DFT results

Compound; Symmetry; System; Method; Atomic volume [Å³/atom]
Pt3Pd2Cu; P-3m1; -; EAM (force field); 14.2
TaMoCo5Ru; P4/mmm; -; MACE-MPA-0 (machine-learned potential); 12.4
Pb6S2SeTe3; Pmmm; (001)-plane biaxial strain: +0.75%; PBEsol; 30.5
ScZrBi; I4/mmm; -; PBEsol; 23.3